Calculated properties

[r2SCAN] LiTmSiO₄ (#62): c_v at 298 K = 0.461 kJ/(kg K)
[r²SCAN+U] BaMn₃(PO₄)₃ (#74): c_v at 298 K = 0.553 kJ/(kg K)
[r2SCAN] BaAuF₆ (#2): c_v at 298 K = 0.386 kJ/(kg K)
[r²SCAN+rVV10] C₂H₆N₄NaO₄P (#15): c_v at 298 K = 1.04 kJ/(kg K)
[r2SCAN] Ba₃HfF₁₀ (#63): c_v at 298 K = 0.396 kJ/(kg K)
[r2SCAN] Ta₂NiRuSn₂ (#122): c_v at 298 K = 0.185 kJ/(kg K)
[r2SCAN] GaRuF₆ (#148): c_v at 298 K = 0.571 kJ/(kg K)
[r2SCAN] KCa(CO₃)F (#187): c_v at 298 K = 0.803 kJ/(kg K)
[r²SCAN+U] ZnCo₃F₈ (#21): c_v at 298 K = 0.652 kJ/(kg K)
[r2SCAN] ordered ZnSn₀.₅Si₀.₅N₂ (#82): c_v at 298 K = 0.415 kJ/(kg K)
[r2SCAN] Ca2MgMnSe4 (P2/m): c_v at 298 K = 0.401 kJ/(kg K)
[r2SCAN] Ca₃Al₂As₄ (#58): c_v at 298 K = 0.438 kJ/(kg K)